rev-vdW-DF2 predicts that an ordered monolayer of the phosphonic acid C4H11O3P (R-PO(OH)2 → RPO3H* + ½ H2, R = butyl) on bare Cu(110) (3.72 molecules per nm², 1 per cell) (remark: not checked against measurements) has a work function of the uncoated surface of 4.73 eV.

optB88-vdW on rev-vdW-DF2 geometries predicts that an ordered monolayer of the phosphonic acid C6H2F5O3P (R-PO(OH)2 → RPO3H* + ½ H2, R = pentafluorophenyl) on clean aluminum (111) surface (3.63 molecules per nm², 2 per cell) (remark: not checked against measurements; noisy by about 0.05 eV) has a work function of the uncoated surface of 4.21 eV.

BEEF-vdW on rev-vdW-DF2 geometries predicts that an ordered monolayer of the alkyne C10H18 (R-C≡CH → RCC* + ½ H2, R = octyl) on clean iridium (111) surface (5.24 molecules per nm², 1 per cell) (remark: not checked against measurements) has a work function of the uncoated surface of 5.72 eV.